r²SCAN predicts that Y2BiSbO8 (Cmmm) has a conduction-band effective mass of 0.33 m0.
HSE06 gives In_Sb in SbTe5 (P2/m) (1 in 4) a density of states within about 0.4 eV of the Fermi energy of 0.347 states/eV per atom.
HSE06 predicts that the (001) face of ordered Zr0.8Ti0.2C (I4/mmm) (11.5 Å film) has a calculated band gap of 0.00 eV.
r²SCAN predicts that the (010) surface of Ag2CdSiS3Te (Cm) (7.9 Å film) has a CBM depth below vacuum of 4.05 eV.